NH<sub>2</sub>/NH-terminated amorphous Si<sub>3</sub>N<sub>4</sub> (4.3 NH<sub>2</sub>/nm², 4.3 NH/nm²), reaction [C5H7O2]* + Mo(C6H6)2 → [C5H7O2]Mo(C6H6)* + C6H6 at a full inhibitor layer of acetylacetone (enol) (bound by Hacac + NH2* → C5H7O2* + NH3; 3.4 per nm²), 1.16 nm² slab cell, gas phase at 10 Pa by transition-state theory on rev-vdW-DF2//r²SCAN+rVV10 (remark: not checked against measurements; its edge-sharing tetrahedra may be unusually reactive; one patch of a glass that a learned potential made; the slab has a lower form; with estimated vibrations) => Arrhenius activation energy for desorption of the gaseous product at 250 °C 0.37 eV, common logarithm of k<sub>des</sub> in s⁻¹ for the volatile product at 250 °C 12.8
amorphous SiO<sub>2</sub> with 4.1 OH/nm², reaction OH* + MeSO3H → O3SMe* + H2O (MeSO3H = methanesulfonic acid), 1.45 nm² slab cell, gas phase at 10 Pa by transition-state theory on r²SCAN+rVV10 (remark: not checked against measurements; one patch of a glass that a learned potential made; the slab has a lower form) => Arrhenius activation energy for desorption of the gaseous product at 250 °C 0.33 eV, log10 of the product desorption prefactor in s⁻¹ (250 °C) 15.0, common logarithm of k<sub>des</sub> in s⁻¹ for the volatile product at 250 °C 11.9